{"formula": "SnBi4Pb6Te11Se2", "sg": "P-1", "case": "temperature: 600, bands: hse06, doping: 19", "xc": "r2SCAN's bands fitted to HSE06's (with spin-orbit coupling)", "signed HSE06+SOC energy gap of the underlying bands (negative = overlap) [eV]": 0.40}
{"formula": "barium diiodide", "sg": "Pa-3", "case": "temperature: 600, bands: hse06, doping: 21", "xc": "r2SCAN's bands fitted to HSE06's (with spin-orbit coupling)", "signed HSE06+SOC energy gap of the underlying bands (negative = overlap) [eV]": 4.62}
{"formula": "CuAg3Si2Te6", "sg": "P1", "case": "temperature: 300, bands: hse06, doping: 19", "xc": "r2SCAN's bands fitted to HSE06's (with spin-orbit coupling)", "signed HSE06+SOC energy gap of the underlying bands (negative = overlap) [eV]": 0.85}
{"formula": "CuKCl4", "sg": "I4/mcm", "case": "temperature: 300, bands: hse06, doping: 19", "xc": "r2SCAN's bands fitted to HSE06's (with spin-orbit coupling)", "signed HSE06+SOC energy gap of the underlying bands (negative = overlap) [eV]": 1.44}
{"formula": "PbTl4Te3", "sg": "I4/mcm", "case": "temperature: 600, bands: hse06, doping: 21", "xc": "r2SCAN's bands fitted to HSE06's (with spin-orbit coupling)", "signed HSE06+SOC energy gap of the underlying bands (negative = overlap) [eV]": 0.10}
{"formula": "orthorhombic ruthenium ditelluride", "xc": "r2SCAN's bands fitted to HSE06's (with spin-orbit coupling)", "signed HSE06+SOC energy gap of the underlying bands (negative = overlap) [eV]": 0.97}
{"formula": "cubic antiperovskite Ca3GeO", "case": "temperature: 300, bands: hse06, doping: 20", "xc": "r2SCAN's bands fitted to HSE06's (with spin-orbit coupling)", "signed HSE06+SOC energy gap of the underlying bands (negative = overlap) [eV]": 0.42}
{"formula": "PbBa2RaTe4", "sg": "Cmmm", "case": "temperature: 600, bands: hse06, doping: 21", "xc": "r2SCAN's bands fitted to HSE06's (with spin-orbit coupling)", "signed HSE06+SOC energy gap of the underlying bands (negative = overlap) [eV]": 1.94}
{"formula": "Cd2ScLaLi2Sb4", "sg": "P-3m1", "case": "temperature: 300, bands: hse06, doping: 20", "xc": "r2SCAN's bands fitted to HSE06's (with spin-orbit coupling)", "signed HSE06+SOC energy gap of the underlying bands (negative = overlap) [eV]": 0.13}
{"formula": "Sn3InRbGe2", "sg": "Cmc21", "case": "temperature: 300, bands: hse06, doping: 19", "xc": "r2SCAN's bands fitted to HSE06's (with spin-orbit coupling)", "signed HSE06+SOC energy gap of the underlying bands (negative = overlap) [eV]": 0.14}
{"formula": "cubic tripotassium antimonide", "sg": "Fm-3m", "case": "temperature: 600, bands: hse06, doping: 21", "xc": "r2SCAN's bands fitted to HSE06's (with spin-orbit coupling)", "signed HSE06+SOC energy gap of the underlying bands (negative = overlap) [eV]": 1.22}
{"formula": "WSi2", "sg": "C222", "xc": "r2SCAN's bands fitted to HSE06's (with spin-orbit coupling)", "signed HSE06+SOC energy gap of the underlying bands (negative = overlap) [eV]": -0.05}
{"formula": "ordered NaIn0.5Ga0.5Ge2", "sg": "Cc", "case": "temperature: 600, bands: hse06, doping: 19", "xc": "r2SCAN's bands fitted to HSE06's (with spin-orbit coupling)", "signed HSE06+SOC energy gap of the underlying bands (negative = overlap) [eV]": 0.75}
{"formula": "CdZnSb4", "sg": "P41", "case": "temperature: 600, bands: hse06, doping: 19", "xc": "r2SCAN's bands fitted to HSE06's (with spin-orbit coupling)", "signed HSE06+SOC energy gap of the underlying bands (negative = overlap) [eV]": 1.13}
{"formula": "pyrite-type magnesium ditelluride", "case": "temperature: 600, bands: hse06, doping: 21", "xc": "r2SCAN's bands fitted to HSE06's (with spin-orbit coupling)", "signed HSE06+SOC energy gap of the underlying bands (negative = overlap) [eV]": 1.78}
{"formula": "ScWB4", "sg": "Pbam", "case": "temperature: 600, bands: hse06, doping: 20", "xc": "r2SCAN's bands fitted to HSE06's (with spin-orbit coupling)", "signed HSE06+SOC energy gap of the underlying bands (negative = overlap) [eV]": 0.32}